formula	symmetry	system	functional	remark	result
Ta3NbRu2	C2/m	-	HSE	doubtful: it includes the strain energy of another functional's geometry	energy relative to the ordered Amm2 structure 2.465 meV per atom
Pt2Pd3Cu	P4/mmm, no. 123	-	GGA-PBEsol	-	computed E_g 0.0 eV
AsSeO	I4/mmm, no. 139	-	r²SCAN	-	density ρ 5.679 g/cm³; average nearest-neighbor distance 2.208 Å; a-axis lattice constant 3.665 Å; lattice parameter c 14.79 Å; average As-site bond length (4 nearest neighbors) 2.149 Å
Ba2SrAl2SnSe9	P-3m1, no. 164	-	r²SCAN	-	density of states within about 0.4 eV of the Fermi energy 0.542 states/eV per atom
Ga5Al2N7	Imm2	Imm2 order with 43% unlike pairs	SOGGA	doubtful: it includes the strain energy of another functional's geometry	ΔE_f -0.8 eV/atom
IrPt2Cu3	Pmmm	-	HSE12s	-	V/N 13 Å3/atom
Rh5PtNi4	P3m1, no. 156	-1.2% [0001] uniaxial strain	r²SCAN	-	density of states within about 0.2 eV of the Fermi energy 1.274 states/eV per atom; spin polarization near E_F -16.63 %; max. atomic spin moment m_s 0.966 Bohr magnetons
Hf2PdSi2	P4/mbm, no. 127	-	BEEF-vdW	-	V/N 17 Å3/atom
FeCoPd4Ni10	C2/m	+1% uniaxial strain along [010], other dimensions held	r²SCAN	-	density of states within about 0.4 eV of the Fermi energy 0.994 states/eV per atom; spin polarization near E_F -66.79 %; max. atomic spin moment m_s 3.133 Bohr magnetons; ΔE vs. the undeformed cell 1.168 meV per atom; σ_uniaxial (tensile > 0) 2.973 GPa
InGa2AlAs4	I-4, no. 82	-	N12-SX	-	computed minimum direct energy gap 1.566 eV; reciprocal of the direction-averaged inverse hole effective mass 0.177 m0
CsSbTe2	R3m, no. 160	-	GGA-PBEsol	doubtful	reciprocal of the direction-averaged inverse hole effective mass 1.367 m0
Ni2PtAl3	P3m1	+1% biaxial strain in the (10-10) plane, other dimensions held	HSE	-	density of states within about 0.2 eV of the Fermi energy 0.339 states/eV per atom; ΔE vs. the undeformed cell 2.654 meV per atom; mean biaxial stress (tension positive) 3.218 GPa